Simulation summary

At the PBEsol level, NaNbTe2 (space group P6_3/mmc, No. 194) shows a formation energy per atom of -0.65 eV atom⁻¹.
According to r2SCAN+rVV10, Ca6Rh (space group P-3m1) has an average volume per atom of 37.5 Å³ per atom.
According to LDA against the same mixture, BeB2C2 (space group Pmmn) (compare: mixture) has a formation energy with respect to competing phases (LDA) of 34 meV atom⁻¹.
According to r2SCAN, CuFeSe2 (space group P-42m, No. 111) has a volumetric mass density of 5.36 g/cc and an E_coh per atom of 3.79 eV atom⁻¹. Measurements on CuFeSe2 (eskebornite, Pm-3m) find a density of 5.44 g/cm³ (calculated from X-ray cell).